{"formula": "L10 PdAu", "sg": "P4/mmm, no. 123", "case": "lithium atom occupying a palladium lattice site, 1 in every 16 substituted", "xc": "r²SCAN", "remark": "doubtful", "average DOS within approximately ±0.4 eV of the Fermi level [states/eV per atom]": 0.561}
{"formula": "Hf2Ta3C5", "sg": "C2/m", "case": "neutral Ta vacancy (site 1 of 2), 30-atom cell", "xc": "r²SCAN", "average DOS within approximately ±0.4 eV of the Fermi level [states/eV per atom]": 0.237}
{"formula": "Co3Al2GeO8", "sg": "Imm2, no. 44", "case": "nickel atom occupying a cobalt lattice site (6-fold site), 1 in every 6 substituted", "xc": "PBEsol", "average DOS within approximately ±0.4 eV of the Fermi level [states/eV per atom]": 0.386, "spin polarization ratio near the Fermi energy [%]": 9.83, "net spin magnetic moment per cell [μ_B]": 1.336, "maximum local spin moment [μ_B]": 2.171}
{"formula": "TiPt2PdSi4", "sg": "Pm, no. 6", "case": "antimony atom occupying a silicon lattice site (site 1 of 4), 6.25% Sb substitution", "xc": "LDA", "average DOS within approximately ±0.4 eV of the Fermi level [states/eV per atom]": 0.518}
{"formula": "Sr2NbTiO6", "sg": "P4/mmm, no. 123", "case": "neutral oxygen vacancy defect (next to 1 Nb and 1 Ti), 30-site supercell", "xc": "r²SCAN", "average DOS within approximately ±0.4 eV of the Fermi level [states/eV per atom]": 0.289}
{"formula": "Nb3AlC2", "sg": "P63/mmc, no. 194", "xc": "PW91", "average DOS within approximately ±0.4 eV of the Fermi level [states/eV per atom]": 0.286}
{"formula": "D03 AlV3", "xc": "LDA", "average DOS within approximately ±0.4 eV of the Fermi level [states/eV per atom]": 1.145}
{"formula": "Sn2Si3C4Ge", "sg": "Cm, no. 8", "case": "nitrogen atom occupying a carbon lattice site (next to 4 Sn), 1 in every 12 substituted", "xc": "LDA", "average DOS within approximately ±0.4 eV of the Fermi level [states/eV per atom]": 0.154}
{"formula": "WAsI", "sg": "Pm", "case": "Nb substituting for W (next to 1 As, 5 I and 2 W), 25% Nb", "xc": "r²SCAN+D3(BJ)", "average DOS within approximately ±0.4 eV of the Fermi level [states/eV per atom]": 0.402}
{"formula": "MnB2", "sg": "P6/mmm, no. 191", "case": "neutral boron vacancy defect, 24-site supercell", "xc": "PBE", "average DOS within approximately ±0.4 eV of the Fermi level [states/eV per atom]": 0.313, "net spin magnetic moment per cell [μ_B]": 0.001, "maximum local spin moment [μ_B]": 2.055}
{"formula": "rhombohedral P", "xc": "LDA (VWN)", "average DOS within approximately ±0.4 eV of the Fermi level [states/eV per atom]": 0.186}
{"formula": "NiTeSe", "sg": "P3m1, no. 156", "xc": "r²SCAN+D3(BJ)", "average DOS within approximately ±0.4 eV of the Fermi level [states/eV per atom]": 0.448}